Simulation summary

Task: estimate the r²SCAN result for Sr2OCl2 in Cmmm (at 1.5 GPa).
Answer: unit-cell edge length a 5.004 angstrom, unit-cell parameter b 13.51 angstrom, c 3.446 angstrom, theoretical density 3.737 g/cm3, mean nearest-neighbor separation 2.681 angstrom and shortest center-to-vertex distance in the O coordination polyhedron 2.396 angstrom

Q: What does PBE+U give for Ca5V3O12 in P-1?
A: The unit-cell edge length a is 5.449 angstrom, the unit-cell parameter b is 5.625 angstrom and the c is 7.751 angstrom.

Q: What does GGA-PBE give for PtNi3 in C2/m (-0.5% uniaxial strain along [001])?
A: The unit-cell edge length a is 8.946 angstrom, the unit-cell parameter b is 5.177 angstrom, the c is 4.445 angstrom, the theoretical density is 12.64 g/cm3, the mean nearest-neighbor separation is 2.536 angstrom and the shortest center-to-vertex distance in the Ni coordination polyhedron is 2.527 angstrom.

Task: estimate the r²SCAN result for IrCu2Al3 in Cmmm.
Answer: unit-cell edge length a 4.199 angstrom, unit-cell parameter b 12.55 angstrom, c 2.980 angstrom, theoretical density 8.465 g/cm3, mean nearest-neighbor separation 2.554 angstrom and shortest center-to-vertex distance in the Al coordination polyhedron 2.548 angstrom